Compound & Space group & Theory & Lowest Γ-point phonon frequency excluding acoustic modes (imaginary reported as negative) [cm^-1] \\
\hline
CdPbF6 & R-3 & GGA-PBEsol & 92.39 \\
Ta4N3 & I4/mmm & PET-OMat-S (machine-learned potential) & 95.35 \\
WMoIrAl & F-43m & MACE-MPA-0 (machine-learned potential) & 103.8 \\
CsIF & I4/mmm & SG4 & 33.22 \\